Computed values

| Formula | Space group | Case | Method | Remark | Result |
|---|---|---|---|---|---|
| Ir2CoNi | I4/mmm | Zn substituting for Co, 11.1% Zn | GGA-PBEsol | - | length of lattice vector a 3.721 Å; unit cell dimension c 7.111 Å; average nearest-neighbor distance at the 12-coordinate dopant site 2.627 Å; per-atom volume change ΔV/V0 0.654 % |
| MnNi₂Al₃ | P4/mmm, no. 123 | (1 1 0) facet, 4.0 Å film | LDA | doubtful: it includes the strain energy of another functional's geometry | surface formation energy 2.10 J m⁻² |
| RbCrSe₂ | R3m, no. 160 | - | LDA | - | max. atomic spin moment ms 3.317 μ_B |
| TiNb₅ | Cmmm, no. 65 | (1 0 0) facet, 6.9 Å film | GGA-PBEsol | - | mean density of states in a window of roughly ±0.2 eV centred on EF 1.358 states/eV per atom |
| YIrZn | Cmcm, no. 63 | Pd dopant on an Ir site (Pd_{Ir}), 1 in 12 | HSE | doubtful: it includes the strain energy of another functional's geometry | substitution energy E_sub -0.47 eV |
| B2 TiRu | Pm3̄m, no. 221 | Rh dopant on a Ru site (Rh_{Ru}), 1 in 16 | r²SCAN | - | length of lattice vector a 3.067 Å; average nearest-neighbor distance at the 8-coordinate dopant site 2.675 Å; per-atom volume change ΔV/V0 -0.022 % |
| TaNb15 | Cmmm | - | r²SCAN | - | length of lattice vector a 6.625 Å; cell length b 9.308 Å; unit cell dimension c 9.339 Å |
| Sr₂Rh₄InAs₃ | P4̄m2, no. 115 | neutral Rh monovacancy (V_{Rh}) (site 1 of 3), 30-atom cell | OFR2 | - | mean density of states in a window of roughly ±0.4 eV centred on EF 0.573 states/eV per atom |